Calculated properties

Compound & Case & Theory & Remark & ¹⁷O quadrupole coupling constant (C_Q) [MHz] \\
\hline
low-density amorphous InGaZnO$_4$ (5.24 g/cm³) & O atom (bonded to 2 Ga and 1 Zn at 1.86 to 2.02 Å), no defects, quench #4 & r²SCAN with semicore states & such values missed their lab check; a learned potential made the glass & 5.00 \\
amorphous In-Ga-Zn oxide (In:Ga:Zn = 2:1:1) & O atom (bonded to 3 In and 1 Zn; 3.36 Å from the defect) at an O vacancy (charge +2; the missing O was bonded to 3 In and 1 Zn; nearest metals In at 2.4 Å, Zn at 2.5 Å, In at 2.6 Å, In at 2.6 Å and In at 3.4 Å) & HSE06 on r²SCAN geometries & such values missed their lab check; a learned potential made the glass & -3.14 \\